First-principles data

[r²SCAN] Y3MnGaS7 in P63, at 600 K: lattice thermal conductivity along the a axis within a single 100 nm grain = 0.81 W/(m K), κL along b in a single 100 nm grain = 0.81 W/(m K), lattice thermal conductivity κL of an individual 100 nm crystallite along the c axis = 1.2 W/(m K)
[r2SCAN+rVV10] NaDySe2 in #166, at 600 K: lattice thermal conductivity along the a axis within a single 100 nm grain = 2.0 W/(m K), κL along b in a single 100 nm grain = 2.0 W/(m K), lattice thermal conductivity κL of an individual 100 nm crystallite along the c axis = 0.69 W/(m K)